Computed values

Ca2HfRuO6 [P2_1/c, No. 14] | PBEsol+U | highest polar longitudinal frequency: 728 cm-1